Calculated properties

r2SCAN+rVV10 predicts that the reaction Ru(EtCp)2 → C14H17Ru* + H* (by C-H scission, on the surface's metal atoms; Ru(EtCp)2 = bis(ethylcyclopentadienyl)ruthenium) at a full inhibitor layer of benzaldehyde (bound by benzaldehyde → benzaldehyde*; 2.2 per nm²), less one molecule per cell, on clean (100)-oriented TiN surface (supercell area of 1.78 nm²) (remark: not checked against measurements; its electronic state is in doubt; other bonds change too) has a ΔEr for forming the adsorbed products from the non-interacting reactants of -0.60 eV.
r2SCAN+rVV10 predicts that the reaction Ru(tmm)(CO)3 → Ru(tmm)(CO)2* + CO (Ru(tmm)(CO)3 = tricarbonyl(trimethylenemethane)ruthenium) at a full inhibitor layer of aniline (bound by aniline + OH* → C6H6N* + H2O; 3.6 per nm²) on OH-terminated wz-CoO(0001), 5.7 bridge-bonded OH per nm², a model for cobalt's native oxide (supercell area of 1.40 nm²) (remark: not checked against measurements) has a ΔEr for forming the adsorbed products from the non-interacting reactants of 1.80 eV and a reaction energy to the fully separated products, referenced to the separated reactants of 1.78 eV.
rev-vdW-DF2//r2SCAN+rVV10 gives the reaction CoCp(CO)2 → Co(CO)2* + C5H5* (CoCp(CO)2 = dicarbonyl(cyclopentadienyl)cobalt) at a full inhibitor layer of acetylacetone (enol) (bound by Hacac → C5H7O2* + ½ H2; 2.7 per nm²), less one molecule per cell, on bare Co(0001) (1.47 nm² cell) (remark: not checked against measurements; other bonds change too) a ΔEr for forming the adsorbed products from the non-interacting reactants of -1.21 eV.
rev-vdW-DF2//r2SCAN+rVV10 gives the reaction C8H20NSi* → CH2* + C7H18NSi* at a full inhibitor layer of (tert-butyl)(dimethylamino)dimethylsilane (bound by SiMe2(tBu)(NMe2) → SiC8H20N* + ½ H2; 1.9 per nm²) on clean Ru(0001) surface (supercell area of 1.57 nm²) (remark: r2SCAN+rVV10 missed its lab check on layers' densities and losses; other bonds change too; the products may lie far above their lowest places) a reaction energy excluding product desorption of 0.26 eV.
optB88-vdW//r2SCAN+rVV10 gives the reaction Ru(chd)(CO)3 → Ru(CO)3* + chd* (Ru(chd)(CO)3 = tricarbonyl(1,3-cyclohexadiene)ruthenium) at a full inhibitor layer of acetylacetone (enol) (bound by Hacac → C5H7O2* + ½ H2; 2.7 per nm²), less one molecule per cell, on clean Cu(111) surface (supercell area of 1.48 nm²) (remark: not checked against measurements; the inhibitors move aside, over an unknown barrier) a ΔEr for forming the adsorbed products from the non-interacting reactants of -0.96 eV.
r2SCAN+rVV10 gives the reaction C3H3N2* + H* → imidazole at a full inhibitor layer of imidazole (bound by imidazole + OH* → C3H3N2* + H2O; 3.3 per nm²) on amorphous HfO2 with 6.7 OH/nm² (supercell area of 1.19 nm²) (remark: this method missed its lab check on layers' densities and losses; one patch of a glass that a learned potential made; other bonds change too) a reaction energy excluding product desorption of -0.19 eV, a ΔE_rxn to the separated products of 1.85 eV and a byproduct desorption energy, E_des of 2.04 eV.
r2SCAN+rVV10 gives the reaction [C6H5N]H* + MoO2Cl2 → [C6H5N]MoO2Cl* + HCl at a full inhibitor layer of aniline (bound by aniline → C6H6N* + ½ H2; 3.9 per nm²) on bare cubic TaN(100), distorted (1.54 nm² cell) (remark: not checked against measurements; its electronic state is in doubt; the ideal slab's distortion is peculiar to this cell) a ΔEr for forming the adsorbed products from the non-interacting reactants of -0.59 eV and a reaction energy to the fully separated products, referenced to the separated reactants of -0.45 eV.
ωB97M-V//r2SCAN+rVV10 predicts that the reaction Ru(C6H6)(chd·H)* + H2 → RuH(C6H6)* + chd·H2 on Si(100)-(2×1), with one H on each dimer atom, carrying the product of Si-H* + Ru(C6H6)(chd) → Si-Ru(C6H6)(chd·H)* (supercell area of 1.18 nm²) (remark: not checked against measurements) has a reaction energy to the fully separated products, referenced to the separated reactants of -0.45 eV.